Simulation summary

Cl interstitial in 1:2:1 (In:Ga:Zn) amorphous In-Ga-Zn oxide, electron chemical potential at the CBM, ½Cl2 as the reservoir; DD-PBE0 (remark: a learned potential made the glass; not checked against measurements); SD of E_form over sites (charge state -1): 0.60 eV
amorphous InGaZnO4, Zn atom (bonded to 4 O; 3.39 Å from the defect) at an O vacancy holding one H (charge -1; as H on metal; the missing O was bonded to 3 In and 1 Zn; nearest metals Zn at 1.5 Å, Zn at 1.7 Å, Zn at 1.8 Å, Zn at 2.4 Å and Zn at 3.2 Å); LAK on r2SCAN geometries (remark: such values missed their lab check; a learned potential made the glass; metals trap two of the electrons, and in HSE06 such forms are almost never as stable as charge +1; includes a lasting rearrangement of the glass); ⁶⁷Zn NQCC (C_Q): -19.6 MHz
C (space group Fd-3m), P interstitial (P_i), Δμi = 0 for all elements, relative to the elemental phases; r2SCAN with HSE06 band edges (remark: a lower state may be missing; not checked against measurements); formation energy ΔEf with the Fermi level at the center of the bandgap: 15.04 eV; q minimizing the formation energy E_f(q) at EF = Eg/2 above the VBM: 0.00 e
clean copper (111) surface, reaction Si(nPr)Cl3 → Si(nPr)Cl2* + Cl* (Si(nPr)Cl3 = trichloro(propyl)silane), 0.88 nm² slab cell, gas phase at 10 Pa; transition-state theory on optB88-vdW//r2SCAN+rVV10 (remark: r2SCAN+rVV10 missed its lab check on sticking probabilities); activation energy for reaction out of the adsorbed state from the Arrhenius equation at 250 °C: 0.96 eV; lg(k/s⁻¹) for the reaction starting from the adsorbed state, 250 °C: 3.2; log10 of the reverse rate constant in s⁻¹ at 250 °C: -0.9; log10 of forward reaction events per site per second at 250 °C, disregarding the reverse reaction: -3.3
Ru (space group Fm-3m), Ru-site Nb at the (111) ISF; PBEsol on rescaled r2SCAN geometries (VASP) (remark: not checked against measurements); E_seg at the site nearest the fault plane, negative for binding: 0.171 eV; ΔE_seg (most favorable site near the fault, negative = segregation favored): -0.046 eV
amorphous HfO2 bearing 6.7 OH groups per square nanometer, Cl atom (in ClF, which has no bond to the surface; bonded to F) of reacted ClF3 (split into ClF (with no bond to the surface) and 2 × F (on Hf)), coverage 0.84 × 10¹⁴ cm⁻²; HSE06 ΔSCF on r2SCAN+rVV10 geometries (remark: its lab check passed, but had no case like this; one small patch, and a learned potential made the glass; other products may be lower; less sure, as electrons probably drifted into a level that the hole pulls down); Cl 2p3/2 binding energy (referenced to the vacuum level of the adsorbate-free surface, calibrated to one measured line): 205.57 eV
amorphous Ga2O3, O atom (bonded to 3 Ga; 2.66 Å from the defect) (the lower in coupling of 2 such) at an O vacancy holding one H (charge +1; as H on metal; the missing O was bonded to 3 Ga; nearest metals Ga at 1.7 Å, Ga at 1.9 Å, Ga at 2.5 Å, Ga at 3.1 Å and Ga at 3.5 Å); LAK on r2SCAN geometries (remark: such values missed their lab check; a learned potential made the glass); ¹⁷O quadrupole coupling C_Q (eQV_zz/h): 3.37 MHz
a (110) superlattice of rutile TiO2 and ZrO2, 2 and 1 cation planes in turn, stress-free, space group P-1, the ideal rutile cell's axes a ≤ b, single domain at 0 K and fixed strain; r2SCAN+rVV10 with PBEsol's Born charges and ε∞ (remark: this method missed its lab check; the rutile cell can't hold a distortion that may lower it; undoped rutile TiO2 comes out much too soft); average static dielectric constant: 71.3; out-of-plane static dielectric constant: 74.0; static k-value in the a direction: 49.5; εb(0): 54.3; c-axis static κ: 110
hydroxyl-covered (0001) face of alpha-Al2O3 bearing 15.3 bridged OH groups per square nanometre, Hf atom (in H2HfO2; bonded to 2 O, and to 3 O of the surface) of the adsorbed product of the step O-H* + O-Hf(OH)3* → (O)2Hf(OH)2* + H2O (earlier: HfCl4 binds at O-H and loses Cl as HCl, then H2O replaces the grafted group's Cl with OH, releasing HCl (three times)), coverage 0.73 × 10¹⁴ cm⁻²; r2SCAN ΔSCF on r2SCAN+rVV10 geometries (remark: not checked against measurements; the product may have lower forms; less sure for a transition metal in a compound); Hf 4f7/2 binding energy shift relative to Hf bonded to 4 Cl in gas-phase HfCl4: -4.11 eV; initial-state Hf 4f7/2 chemical shift referenced to Hf bonded to 4 Cl atoms in the free HfCl4 molecule: -3.64 eV; final-state contribution to the Hf 4f7/2 core-level shift relative to Hf bonded to 4 Cl in gas-phase HfCl4: -0.47 eV
H2 adsorbed on Mo(321) with an Si precoverage of 16.2 nm⁻², cell cross-section 1.11 nm^2; rev-vdW-DF2 (remark: this method missed its lab check on clean surfaces); adsorption energy (negative values indicate binding): -0.07 eV
wurtzite Al0.75Sc0.25N:O with 6.25% anion-site substitution and 2.08% of cation sites vacant for charge compensation, fully relaxed, one Al35Sc12N45O3 SQS, uniform switching through the layered hexagonal (P6_3/mmc) structure; r2SCAN (remark: not checked against measurements); barrier height for polarization switching: 134.2 meV per formula unit; ΔE between final and initial polarization states, E_final − E_initial, with dopants kept on their original sites: 10.7 meV per formula unit
gas-phase electron-impact dissociative ionization e + SeH(NCO) → SeH⁺ + NCO + 2e; B2GP-PLYP-D3(BJ)//ωB97X-D3(BJ) (remark: not checked against measurements); reaction threshold energy from thermochemistry at 0 K: 12.26 eV
beta-Si3N4 (space group P63/m), Re on Si's site, in its lowest form at each charge; HSE06 (remark: the supercell may bias an open shell's anisotropy; not checked against measurements); lowest of the three principal elastic dipole components, charge +1, Fermi level pinned to the VBM (positive = lattice dilation): 4.6 eV; median eigenvalue of Pij for q = +1 and EF = Ev (positive = lattice expansion): 14.6 eV; largest principal elastic dipole component, q = +1, Fermi level referenced to and set at the VBM (positive sign for lattice dilation): 15.0 eV
ZrO2:(Gd,Nb) in the polar Pca2₁ phase, on 3.12% and 3.12% of cation sites respectively, fully relaxed (zero stress), one Zr30GdNbO64 SQS realization, single ferroelectric domain, Voigt axes 1 ∥ long lattice vector and 3 ∥ P counted from fluorite; HSE06 (remark: not checked against measurements); d33: -1.7 pm/V; d31: -5.5 pm/V; d32: -2.5 pm/V; d15: -4.5 pm/V; d24: 7.8 pm/V; thin-film piezoelectric coefficient d33,f along c, substrate-clamped: -3.88 pm/V
GaAs(110), with one OH on each top Ga and one H on each top As, etch step *Ga + *OH + HI(g) → *Ga-I + H2O(g) (HI turning OH into H2O), 1.35 nm^2 surface supercell; RPBE//r2SCAN+rVV10 (remark: not checked against measurements; a higher saddle may lie on the way; the saddle covers only a later part of the step; the saddle covers only part of the step; the surface is metastable, as it has a lower form); reverse barrier from the adsorbed products: 0.74 eV
sinoite (N2OSi2), Au interstitial (Au_i); HSE06 (remark: a lower state may be missing; the carriers may be the host's own; this method missed its lab check on levels); emission bandwidth at 300 K for hole capture by a center of charge 0: 0.70 eV